First-principles data

crystal; symmetry; system; functional; remark; isotropic component of the aluminum-27 hyperfine interaction [MHz]; ²⁷Al dipolar hyperfine coupling b (A∥ = a_iso + 2b) [MHz]
alpha-Al2O3; R-3c; Re replacing Al (Re_{Al}), charge -1, spin 1/2, about C1 symmetry, nucleus: Al with 6 O at 1.81 to 1.99 Å, 3.51 Å from the atom with the most spin; DFT-HSE06; the isotropic part lacks core polarization; 6.72; 0.80
wurtzite AlN; P63mc; Y on Al's site next to Zn on Al's site, charge 0, spin 1/2, about Cs symmetry, nucleus: Al with 4 N at 1.85 to 1.91 Å, 3.38 Å from the atom with the most spin, mean of 2 alike; DFT-HSE06; the isotropic part lacks core polarization; -3.07; 0.38